DFT results

HSE06 predicts that PbCdSe2 [Pmc21] has an absorption edge at α = 10 μm⁻¹ of 2.966 eV, a reflectance at 589 nm of 22.44 %, a RI at 589 nm of 2.800, a k at 589 nm of 0.000, a RI at 193 nm of 1.647 and a k at 193 nm of 1.674.
r²SCAN predicts that Zn5STe4 [#82] has an absorption edge at α = 10 μm⁻¹ of 2.941 eV, a reflectance at 589 nm of 26.65 %, a RI at 589 nm of 3.124, a k at 589 nm of 0.174, a RI at 193 nm of 1.932 and a k at 193 nm of 2.385.
SCAN+rVV10 predicts that ZnGa2S2TeSe [#1] (uniaxial [001] strain of +0.8%) has an absorption edge at α = 10 μm⁻¹ of 2.705 eV, a reflectance at 589 nm of 26.05 %, a RI at 589 nm of 3.080, a k at 589 nm of 0.113, a RI at 193 nm of 2.114 and a k at 193 nm of 2.145.
r²SCAN gives LaCu2BiO2Se2 [#35] (cell parameters taken from LaCu2BiO2Te2) an absorption edge at α = 10 μm⁻¹ of 1.575 eV, a reflectance at 589 nm of 31.96 %, a RI at 589 nm of 3.230, a k at 589 nm of 1.047, a RI at 193 nm of 1.923 and a k at 193 nm of 1.795.
GGA-PBEsol gives PbNb2O6 [#51] an absorption edge at α = 10 μm⁻¹ of 2.833 eV, a reflectance at 589 nm of 23.68 %, a RI at 589 nm of 2.896, a k at 589 nm of 0.000, a RI at 193 nm of 1.489 and a k at 193 nm of 1.333. In experiments on PbNb2O6 (changbaiite, R3m), the refractive index is 2.476 (at 589 nm, along c).
SCAN0 gives SrPbMgH6 [#156] an absorption edge at α = 10 μm⁻¹ of 4.476 eV, a reflectance at 589 nm of 17.11 %, a RI at 589 nm of 2.411, a k at 589 nm of 0.000, a RI at 193 nm of 2.035 and a k at 193 nm of 2.136.
HSE06+D3 predicts that Xe [#229] (under an applied pressure of 1 GPa) has an absorption edge at α = 10 μm⁻¹ of 8.213 eV, a reflectance at 589 nm of 4.876 %, a RI at 589 nm of 1.567, a k at 589 nm of 0.000, a RI at 193 nm of 1.774 and a k at 193 nm of 0.000. In the lab, Xe (solid, Fm-3m) at ambient pressure shows a refractive index of 1.49 (40 K).
LDA predicts that Cu4Hf2Se5S [#6] has an absorption edge at α = 10 μm⁻¹ of 1.566 eV, a reflectance at 589 nm of 41.91 %, a RI at 589 nm of 4.054, a k at 589 nm of 1.540, a RI at 193 nm of 1.973 and a k at 193 nm of 1.825.
rev-vdW-DF2 predicts that ZnSeO4 [#88] (uniaxial [100] strain of -0.75%) has an absorption edge at α = 10 μm⁻¹ of 3.515 eV, a reflectance at 589 nm of 13.63 %, a RI at 589 nm of 2.171, a k at 589 nm of 0.000, a RI at 193 nm of 2.130 and a k at 193 nm of 0.546.
r2SCAN50 predicts that MoPF6 [R-3] has an absorption edge at α = 10 μm⁻¹ of 7.676 eV, a reflectance at 589 nm of 5.388 %, a RI at 589 nm of 1.605, a k at 589 nm of 0.000, a RI at 193 nm of 1.786 and a k at 193 nm of 0.000.
TASK predicts that Mg2Cd5S5Se2 [#8] has an absorption edge at α = 10 μm⁻¹ of 4.082 eV, a reflectance at 589 nm of 13.40 %, a RI at 589 nm of 2.155, a k at 589 nm of 0.000, a RI at 193 nm of 2.452 and a k at 193 nm of 0.959.
r²SCAN predicts that Ag2ZnSnSTe3 [#8] (remark: doubtful: so small a gap may close between the k-points) has an absorption edge at α = 10 μm⁻¹ of 1.521 eV, a reflectance at 589 nm of 26.86 %, a RI at 589 nm of 2.958, a k at 589 nm of 0.715, a RI at 193 nm of 1.660 and a k at 193 nm of 2.049.